DFT results

InGaZnO<sub>4</sub> in a low-density amorphous state at 5.24 g/cm³, In atom (bonded to 5 O; 4.00 Å from the defect) at an O vacancy holding one H (charge +1; as H on metal; the missing O was bonded to 1 In and 2 Zn; nearest metals Zn at 1.8 Å, In at 2.2 Å, Zn at 2.9 Å, Ga at 3.1 Å and Ga at 3.2 Å)
functional: DFT-r2SCAN
remark: not checked against measurements; a learned potential made the glass; without the cell's charged background, about 0.2 eV higher per unit of positive charge; with the core hole its sign may differ
initial-state ΔBE(In 1s) vs. the In mean in the defect-free film: 0.02 eV
change in the atom's initial-state In 1s binding energy on introducing the defect: -0.02 eV